At the rMS-RPBEl level, NbPd (Pmma) (on the lattice of VPd) shows a density of states within about 0.2 eV of the Fermi level of 0.768 states/eV per atom and a mean Fermi velocity of 4.425 10⁵ m/s. According to HSE06, orthorhombic Ge2ZrTiO8 (Cmm2) has a volume of 10 Å³/atom. At the MACE-MPA-0 (machine-learned potential) level, cubic Ba2TiSnSe6 (Fm-3m) (remark: without LO-TO splitting) shows a highest zone-center phonon frequency of 208 cm-1. At the PBEsol level, Na2TlCl3 (Immm) shows a transverse speed of sound in a polycrystal of 1.652 km/s and an elastic Debye temperature of 186.3 K. According to PBEsol, rhombohedral Sc3Y2Al2N7 (R-3m) has a lowest optical phonon at the zone centre (negative if imaginary) of 74.25 cm⁻¹. According to PBEsol, trigonal In4Ga2As3Sb3 (P3m1) (uniaxial [1-100] strain of -1%) has a volume of 29 Å³/atom. According to r2SCAN, orthorhombic Pb3CdTeS3 (Pmmm) has a density of 7.257 g/cm³, a mean distance to the nearest neighbour of 2.883 Å, a lattice constant a of 4.189 Å, a lattice constant b of 6.102 Å, a lattice constant c of 8.574 Å and a mean distance from S to its 6 nearest neighbours of 2.983 Å. At the GAM level, Y2Ag3 (I4/mmm) shows a density of states within about 0.2 eV of the Fermi level of 0.800 states/eV per atom. According to r2SCAN, orthorhombic NaYSeTe (I212121) ((001) plane strained biaxially by +1.6%, remaining dimensions unchanged) has a calculated band gap of 2.7 eV. According to r2SCAN, hexagonal SrLa (P-6m2) (using the CaLa cell parameters) has a mean distance to the nearest neighbour of 3.784 Å and a mean distance from the Sr site to its 12 nearest neighbours of 3.831 Å. According to DD-r²SCANH, monoclinic Sn7GeAs8Se8 (P2) (pressure: 1 GPa) has a calculated smallest direct gap of 2.027 eV. At the HSE06 level, orthorhombic molybdenum monoboride ((001)-plane biaxial strain: +0.8%) (remark: without LO-TO splitting) shows a highest zone-center phonon frequency of 704 cm-1. At the GAM level, trigonal Sc2InAl3N6 (P-3m1) ((0001)-plane biaxial strain: -0.8%) shows an energy relative to the unstrained cell of 2.347 meV/atom and a mean in-plane stress, positive in tension of -4.059 GPa. According to r²SCAN+D3(BJ), hexagonal nitrogen (P63/mmc) has a lowest optical phonon at the zone centre (negative if imaginary) of -44.74 cm⁻¹. At the r2SCAN level, cubic TiIr2Ga (Fm-3m) (using the MnIr2Ga cell parameters) (remark: without LO-TO splitting) shows a highest zone-center phonon frequency of 259 cm-1. According to r2SCAN, tetragonal LaC (I4/mmm) has a volume of 20 Å³/atom. According to MACE-MPA-0+D3(BJ) (machine-learned potential), cubic KLiO (F-43m) (using the LiAgO cell parameters) (remark: without LO-TO splitting) has a highest zone-center phonon frequency of 414 cm-1. At the HSE06+D3 level, monoclinic AuNCO (P21/m) shows a calculated smallest direct gap of 3.998 eV. At the PET-OMat-S (machine-learned potential) level, trigonal BaNaMg2In2 (P-3m1) shows a volume of 31 Å³/atom. At the r2SCAN level, monoclinic InAl4As2Sb3 (Cm) (uniaxial [010] strain of +2%) shows a calculated smallest direct gap of 1.335 eV. According to r2SCAN, rhombohedral Ir3Au (R-3m) ((0001)-plane biaxial strain: -1%) has a volume of 15 Å³/atom. According to PBEsol, cubic Ba3GeO5 (P-43m) has a volume of 19 Å³/atom. At the AM05 level, rhombohedral Na4BaAs2 (R-3m) shows a formation energy of -0.6 eV/atom. At the CHGNet 0.3.0 (machine-learned potential) level, tetragonal Ba2Sc2O5 (P4/mmm) (remark: without LO-TO splitting) shows a highest zone-center phonon frequency of 639 cm-1.